Simulation summary

| crystal | space group | system | functional | result |
|---|---|---|---|---|
| Nb3Ge2 (niobium germanide) | P4/mbm, tetragonal | - | r²SCAN | phonon energy at 50% accumulation of the 77 K electrical resistivity 14 meV |
| Zn2GeSiP4 | I-4 | - | r²SCAN | second-order elastic constant C11 142 GPa; second-order elastic constant C12 59.9 GPa; second-order elastic constant C13 63.9 GPa; second-order elastic constant C33 141 GPa; second-order elastic constant C44 74.0 GPa; second-order elastic constant C66 72.3 GPa |
| wurtz-kesterite Ag2ZnSiS4 | - | n-type carriers | HSE06 + spin-orbit coupling | S (300 K, doping 1e+18 cm⁻³) -306 μV/K; S (300 K, doping 1e+19 cm⁻³) -130 μV/K; S (300 K, doping 1e+20 cm⁻³) -35 μV/K |
| CsBeCrSe3 | Cmcm | - | r2SCAN+rVV10 | average on-site IFC (Cs) 35 N/m; average on-site IFC (Be) 104 N/m; average on-site IFC (Cr) 149 N/m; average on-site IFC (Se) 117 N/m |